Simulation summary

crystal, symmetry, system, functional, remark, result, experiment
Bi2Sb2SeTe5, Cm, "freestanding sheet, 1L nanosheet", PBE+D3, -, ionization potential (IP) 5.0 eV, -
AlNi5, C2/m, -, MEAM (force field), -, volume 11 Å^3/atom, -
As3IZn2, C2/c, "(001) facet, 3.9 Å thick layer", MS2, -, ionization potential (IP) 5.2 eV, -
CaI6Mg2, C2/m, "freestanding sheet, 2L", PBE+D3(BJ), -, cleavage energy Ecl 0.2 J m⁻², -
C2HfSi, R3m, "(11-20) facet, 9.9 Å thick layer", HSE06@PBE, -, calculated band gap 1.5 eV, -
ordered NaCl0.5Br0.5, R-3m, "(11-20) facet, 4.0 Å thick layer", DFT (r2SCAN), -, ionization potential (IP) 6.6 eV, -
corundum-type In2O3, R-3c, "(0001) facet, 4.9 Å thick layer", DFT (PBEsol), -, ionization potential (IP) 5.7 eV, In2O3 (Ia-3): ionisation energy 8.15 eV
ordered Ga0.5Al0.5N, Pmc2_1, "neutral Al vacancy (VAl), cell size N_atoms = 32", DFT (PBE), -, total magnetic moment per cell 3 μB; largest on-site spin moment 0.553 μB, -
Se2Ta, P6_3/mmc, "freestanding sheet, 4L", optB88-vdW, -, DOS near EF (about ±0.2 eV) 0.823 states/eV per atom, -
ordered W0.5Mo0.5N, P-3m1, "(10-10) facet, 9.8 Å thick layer", PBE+rVV10L, -, calculated band gap 0.0 eV, -
Ga4C, R-3m, -, PBE+D3, -, calculated band gap 0.0 eV, -
Ru2ZnSi, P4/mmm, "(110) surface, 4.1 Å film", DFT (PBEsol), -, mean NN distance 2.483 Å; z_max − z_min of the slab's atomic positions 2.217 Å; shortest interatomic distance 2.434 Å, -
Pb4Se5Sn, I4/mmm, "(110) facet, 9.1 Å thick layer", DFT (r2SCAN), doubtful: it includes the strain energy of another functional's geometry, specific surface energy 0.3 J m⁻², -
As5In7P2, R3m, "Ge substituting for As (GeAs) (site 2 of 5), doped with 20% germanium", DFT (PBEsol), doubtful, total magnetic moment per cell 0.103 μB; largest on-site spin moment 0.029 μB, -
MoSSe, Pm, "freestanding sheet, 1L nanosheet", PBE+D3(BJ), doubtful, ionization potential (IP) 6.0 eV, -
CN2RuTi2, Imm2, -, DFT (r2SCAN), -, theoretical density 6.639 g/cm³; mean NN distance 2.055 Å; mean nearest-neighbour (NN) distance of ruthenium for a coordination number of 6 2.204 Å, -
orthorhombic Cl2Pb, -, -, HSE06@PBE, -, calculated minimum direct band gap 4.898 eV, "band gap 4.86 eV (orthorhombic, 5 K, from n=1 and n=2 excitons, assumed hydrogenic, exciton series)"
D019 MoRh3, P6_3/mmc, "neutral Rh vacancy (VRh), cell size N_atoms = 24", PW91, -, DOS near EF (about ±0.4 eV) 0.849 states/eV per atom, -
F4FeNi, Cmmm, -, PET-OMat-S (machine-learned potential), -, volume 12 Å^3/atom, -
Heusler Co2FeGe, -, "(110) facet, 8.0 Å thick layer", PET-OMat-S (machine-learned potential), -, specific surface energy 1.6 J m⁻², -
MnN2Si, Pna2_1, "Sb substituting for Si (SbSi), 1 out of 8", r2SCAN+rVV10, doubtful: it includes the strain energy of another functional's geometry, energy of substitution 6.3 eV, -
rock salt PbS, -, "(110) facet, 18.8 Å thick layer", r2SCAN+rVV10, -, calculated minimum direct band gap 0.329 eV, "bulk PbS (rocksalt, Fm-3m): smallest direct gap 0.41 eV (300 K, direct)"
NbS4W, P-6m2, "Bi substituting for Nb (BiNb), 1 out of 4", rVV10, -, DOS near EF (about ±0.4 eV) 0.235 states/eV per atom, -
α-GeTe, R3m, "(11-20) surface, 6.3 Å film", LAK, -, ionization potential (IP) 5.0 eV, -